{"formula": "trigonal ordered IrTe1.75Se0.25", "sg": "P3m1, trigonal", "xc": "r²SCAN+rVV10", "density [g/cm³]": 10.12, "energy above competing phases [meV/atom]": 55, "cohesive energy [eV/atom]": 4.52, "states at Fermi level [per eV per atom]": 0.59}
{"formula": "BiTaS2", "sg": "P63/mmc", "xc": "r²SCAN", "density [g/cm³]": 8.67, "energy above competing phases [meV/atom]": 37, "cohesive energy [eV/atom]": 4.94, "states at Fermi level [per eV per atom]": 0.19}
{"formula": "tetragonal CsScI4", "sg": "I41/a, tetragonal", "xc": "r²SCAN+rVV10", "density [g/cm³]": 3.84, "energy above competing phases [meV/atom]": 118, "cohesive energy [eV/atom]": 3.27}
{"formula": "cubic ThPtGe", "sg": "F-43m, cubic", "xc": "r²SCAN", "density [g/cm³]": 11.43, "energy above competing phases [meV/atom]": 110, "cohesive energy [eV/atom]": 6.25}
{"formula": "cubic K2PtH6", "sg": "Fm-3m, cubic", "xc": "r²SCAN+rVV10", "density [g/cm³]": 3.58, "energy above competing phases [meV/atom]": -108, "cohesive energy [eV/atom]": 2.92}
{"formula": "TlCuTe2", "sg": "P4/nmm", "xc": "r²SCAN+rVV10", "density [g/cm³]": 7.77, "energy above competing phases [meV/atom]": 25, "cohesive energy [eV/atom]": 3.03, "states at Fermi level [per eV per atom]": 0.53}
{"formula": "tetragonal TlBiTi2O6", "sg": "I4mm, tetragonal", "xc": "r²SCAN", "density [g/cm³]": 7.16, "energy above competing phases [meV/atom]": 57, "cohesive energy [eV/atom]": 5.48}
{"formula": "CaHg2Cd3", "sg": "P6/mmm", "xc": "r²SCAN", "density [g/cm³]": 8.82, "cohesive energy [eV/atom]": 1.24, "states at Fermi level [per eV per atom]": 0.425}
{"formula": "orthorhombic La2InAl2Sn", "sg": "Imm2, orthorhombic", "xc": "r²SCAN", "density [g/cm³]": 5.73, "cohesive energy [eV/atom]": 4.10, "states at Fermi level [per eV per atom]": 0.341}
{"formula": "cubic LiCa2RhH6", "sg": "Fm-3m, cubic", "xc": "r²SCAN", "density [g/cm³]": 3.29, "cohesive energy [eV/atom]": 3.09, "states at Fermi level [per eV per atom]": 0.216}
{"formula": "ThTe5", "sg": "P4/mcc", "xc": "r²SCAN+rVV10", "density [g/cm³]": 6.76, "cohesive energy [eV/atom]": 3.72, "states at Fermi level [per eV per atom]": 0.608}
{"formula": "monoclinic NbOCl3·H2O", "sg": "P21/c, monoclinic", "xc": "r²SCAN", "density [g/cm³]": 2.45, "energy above competing phases [meV/atom]": 7, "cohesive energy [eV/atom]": 4.20}
{"formula": "KBeSb", "sg": "P-6m2", "xc": "r²SCAN", "density [g/cm³]": 3.39, "energy above competing phases [meV/atom]": 28, "cohesive energy [eV/atom]": 2.76}
{"formula": "orthorhombic K2SnO3", "sg": "Cmc21, orthorhombic", "xc": "r²SCAN", "density [g/cm³]": 3.87, "energy above competing phases [meV/atom]": -20, "cohesive energy [eV/atom]": 4.03, "experiment": "K2SnO3 (Pnma): density = 3.83 g/cm³ (X-ray density, X-ray diffraction)"}
{"formula": "trigonal SrInAsO", "sg": "P3m1, trigonal", "xc": "r²SCAN", "density [g/cm³]": 5.24, "cohesive energy [eV/atom]": 4.13}
{"formula": "triclinic Tl4ZrS4", "sg": "P-1, triclinic", "xc": "r²SCAN+rVV10", "density [g/cm³]": 7.26, "energy above competing phases [meV/atom]": -23, "cohesive energy [eV/atom]": 4.03}
{"formula": "rhombohedral TlSbSeS", "sg": "R3m, rhombohedral", "xc": "GGA-PBE", "density [g/cm³]": 6.48, "energy above competing phases [meV/atom]": 11, "cohesive energy [eV/atom]": 2.93}
{"formula": "tetragonal ThCuPO", "sg": "P4/nmm, tetragonal", "xc": "r²SCAN", "density [g/cm³]": 9.04, "energy above competing phases [meV/atom]": -47, "states at Fermi level [per eV per atom]": 0.03}
{"formula": "tetragonal LaCoSi", "sg": "P4/nmm, tetragonal", "xc": "r²SCAN", "density [g/cm³]": 6.18, "energy above competing phases [meV/atom]": -69, "cohesive energy [eV/atom]": 5.08, "states at Fermi level [per eV per atom]": 0.30}
{"formula": "triclinic Na6Nb3SbO4(PO4)6", "sg": "P1, triclinic", "xc": "r²SCAN", "density [g/cm³]": 3.47, "energy above competing phases [meV/atom]": 24, "cohesive energy [eV/atom]": 5.37}
{"formula": "trigonal MgBe2P2", "sg": "P-3m1, trigonal", "xc": "r²SCAN", "density [g/cm³]": 2.43, "energy above competing phases [meV/atom]": -81, "cohesive energy [eV/atom]": 3.79}
{"formula": "triclinic PbSnF6", "sg": "P1, triclinic", "case": "without spin polarization", "xc": "r²SCAN", "density [g/cm³]": 6.41, "cohesive energy [eV/atom]": 4.11}
{"formula": "orthorhombic PtF4", "sg": "Fdd2, orthorhombic", "xc": "r²SCAN", "density [g/cm³]": 7.07, "energy above competing phases [meV/atom]": -134, "cohesive energy [eV/atom]": 3.28, "experiment": "density = 7.08 g/cm³"}
{"formula": "trigonal RbMg2Sb2H", "sg": "P3m1, trigonal", "xc": "GGA-PBE", "density [g/cm³]": 3.44, "energy above competing phases [meV/atom]": 88, "cohesive energy [eV/atom]": 2.23}
{"formula": "orthorhombic SrSn2Se4", "sg": "Ama2, orthorhombic", "xc": "r²SCAN", "density [g/cm³]": 4.98, "energy above competing phases [meV/atom]": 22, "cohesive energy [eV/atom]": 3.60, "experiment": "SrSn2Se4 (orthorhombic): density = 5.245 g/cm³ (X-ray density)"}
{"formula": "Na2BaSiSe4", "sg": "I-42m", "xc": "r²SCAN", "density [g/cm³]": 4.13, "cohesive energy [eV/atom]": 3.73}
{"formula": "SrMg2Ge2", "sg": "I4/mmm", "xc": "r²SCAN", "density [g/cm³]": 4.00, "cohesive energy [eV/atom]": 3.12, "states at Fermi level [per eV per atom]": 0.229}
{"formula": "tetragonal LaHoO2Te", "sg": "P4/mmm, tetragonal", "xc": "GGA-PBEsol", "density [g/cm³]": 7.74}
{"formula": "hexagonal TiMoNi6", "sg": "P-6m2, hexagonal", "xc": "GGA-PBEsol", "density [g/cm³]": 9.06, "states at Fermi level [per eV per atom]": 0.58}
{"formula": "HfZr3", "sg": "P-6m2", "case": "no spin", "xc": "r²SCAN", "density [g/cm³]": 8.05, "states at Fermi level [per eV per atom]": 1.384}
{"formula": "hexagonal RaCuP", "sg": "P63/mmc, hexagonal", "xc": "r²SCAN+rVV10", "density [g/cm³]": 7.28, "cohesive energy [eV/atom]": 3.87, "states at Fermi level [per eV per atom]": 0.05}
{"formula": "tetragonal CaTc2Ge2", "sg": "I4/mmm, tetragonal", "xc": "GGA-PBE", "density [g/cm³]": 6.84, "energy above competing phases [meV/atom]": 69, "cohesive energy [eV/atom]": 4.90, "states at Fermi level [per eV per atom]": 0.76}